DFT results

Within DFT (r2SCAN), triclinic Zn19GeC20N40 (P1) is found to have a K0 of 69 GPa.
Re2FeNi12Rh8B6 (Fm-3m) was studied in DFT (r2SCAN), where its K0 equals 268 GPa.
Within DFT (r2SCAN), cubic SnCoGe (F-43m) is found to have a K0 of 120 GPa.
tetragonal ordered Hg0.25Cd0.25Zn0.5Te (I-4) was studied in r2SCAN+rVV10, where its K0 equals 47 GPa.